When NiCoO2 (R-3m) is calculated with PBEsol, the formation energy is -0.9 eV per atom.

We ran PBEsol on a two-dimensional (2D) nanosheet of CdMgI3Cl and found that its mean distance to the nearest neighbour is 2.788 Å, its height between the outermost atoms is 3.518 Å, its lattice constant a is 8.032 Å, its lattice constant b is 14.23 Å, its mean distance from Cl to its 3 nearest neighbours is 2.641 Å and its mean distance from I to its 3 nearest neighbours is 2.928 Å.

When Heusler SnFe2Ti is calculated with SevenNet-l3i5 (machine-learned potential), the formation energy is -0.3 eV per atom.

When PdPt7GeSi7 (P1) is calculated with PET-MAD-S 1.6 (machine-learned potential), the formation energy is -0.6 eV per atom.

We ran PBEsol+D3 on a neutral Li interstitial in AlBa3As3 (Cmce, orthorhombic) (28-atom supercell) (remark: doubtful) and found that its net spin moment of the cell is 0.000 μB and its largest spin moment on one atom is 0.000 μB.

We ran r²SCAN+rVV10 on a Pb-on-Pt substitution in fluorite-type Ga2Pt (1-in-8 replacement) (remark: doubtful: it includes the strain energy of another functional's geometry) and found that its substitution energy is 2.5 eV.

When the (001) surface plane of NbTi2N3 (I4/mmm, tetragonal) (film 19.4 angstroms in thickness) is calculated with PBEsol (remark: doubtful: it includes the strain energy of another functional's geometry), the surface energy is 1.7 J/m².

When Cd substituting for Zn (site 2 of 2) in Zn2HfSnO6 (R3) (1 in 8) is calculated with PBE0@PBE, the calculated widest gap near the Fermi level is 5.137 eV and the calculated gap between filled and empty levels is 5.137 eV.

When the (11-20) surface plane of CdPbSeTe (R3m, rhombohedral) (film 6.5 angstroms in thickness) is calculated with LDA, the calculated band gap is 1.6 eV.

When Sb2Y3Al3N8 (Pm) is calculated with PBE, the density is 5.018 g/cm³, the mean distance to the nearest neighbour is 2.023 Å, the lattice constant a is 6.124 Å, the lattice constant b is 3.419 Å, the lattice constant c is 11.12 Å and the β of the conventional cell is 90.48 °.

We ran SevenNet-0 (machine-learned potential) on CuCo (P2/m, monoclinic) and found that its formation energy is 0.1 eV per atom.

We ran LDA on CuO (P42/mmc) and found that its lattice constant a is 2.860 Å and its lattice constant c is 5.057 Å.